DFT results

Q: What does HISS give for MgSm2Y (P4mm)?
A: The net magnetization is 3.66 μB per atom.

Task: estimate the DFT (PBEsol) result for CrFe4Cu (#216) (remark: doubtful).
Answer: incompressibility 175 GPa